RbCuAu$_{2}$S$_{2}$ (C2/m); r2SCAN+rVV10; shear modulus 10.1 GPa; Young's modulus 26.0 GPa; Poisson ratio 0.29; density 6.66 g/cm³; hydrostatic bulk modulus 18.2 GPa; universal anisotropy index 2.8
MnGe (C2/m); DFT-r2SCAN; formation energy -0.10 eV/atom